{"formula": "amorphous InGaZnO4 of low density (4.75 g/cm³)", "case": "In atom (bonded to 6 O; 3.62 Å from the defect) at an O vacancy holding one H (charge +1; as H on metal; the missing O was bonded to 1 In, 1 Ga and 2 Zn; nearest metals Zn at 1.7 Å, Zn at 1.9 Å, Ga at 2.2 Å, In at 2.5 Å and Zn at 3.1 Å)", "xc": "LAK on r²SCAN geometries", "remark": "such values missed their lab check, which had only other elements; a learned potential made the glass; the sign means little, as η is near 1", "quadrupole coupling constant C_Q of ¹¹⁵In [MHz]": -174}
{"formula": "amorphous In2O3", "case": "In atom (bonded to 6 O at 2.04 to 2.41 Å), defect-free, quenched sample 1", "xc": "LAK on r²SCAN geometries", "remark": "such values missed their lab check, which had only other elements; a learned potential made the glass", "quadrupole coupling constant C_Q of ¹¹⁵In [MHz]": -281}
{"formula": "amorphous indium gallium zinc oxide with an atomic ratio of In:Ga:Zn = 4:2:3", "case": "In atom (bonded to 5 O at 2.05 to 2.35 Å), melt-quench model no. 6, without defects", "xc": "LAK on r²SCAN geometries", "remark": "such values missed their lab check, which had only other elements; a learned potential made the glass", "quadrupole coupling constant C_Q of ¹¹⁵In [MHz]": -202}
{"formula": "amorphous indium gallium zinc oxide with an atomic ratio of In:Ga:Zn = 2:1:1", "case": "In atom (bonded to 5 O; to 6 O without the defect; 2.47 Å from the defect) at an O vacancy (charge +2; the missing O was bonded to 2 In and 2 Zn; nearest metals Zn at 2.2 Å, Zn at 2.4 Å, In at 2.5 Å, In at 2.7 Å and Ga at 2.9 Å)", "xc": "LAK on r²SCAN geometries", "remark": "such values missed their lab check, which had only other elements; a learned potential made the glass; includes a lasting rearrangement of the glass", "quadrupole coupling constant C_Q of ¹¹⁵In [MHz]": 321}
{"formula": "amorphous In-Ga-O with In:Ga = 3:1", "case": "In atom (with a share of the trapped electrons; neighbours O at 2.09, 2.26, 2.29 and 2.35 Å; nearest metal Ga at 2.75 Å; 3.53 Å from the defect) at interstitial H (charge -1; as a hydroxyl; nearest metals In at 2.6 Å, Ga at 2.8 Å, Ga at 2.8 Å, In at 2.9 Å and Ga at 3.0 Å)", "xc": "HSE06 on r²SCAN geometries", "remark": "such values missed their lab check, which had only other elements; a learned potential made the glass; it may ionize in a larger cell; metals trap two of the electrons, and in HSE06 such forms are almost never as stable as charge +1; the sign means little, as η is near 1", "quadrupole coupling constant C_Q of ¹¹⁵In [MHz]": -318, "asymmetry ηQ of the quadrupole coupling tensor": 0.88}
{"formula": "amorphous In-Ga-Zn oxide (In:Ga:Zn = 3:1:2)", "case": "In atom (bonded to 5 O at 2.09 to 2.34 Å), defect-free, quenched sample 5", "xc": "r²SCAN with semicore states", "remark": "such values missed their lab check, which had only other elements; a learned potential made the glass; the sign means little, as η is near 1", "quadrupole coupling constant C_Q of ¹¹⁵In [MHz]": 196}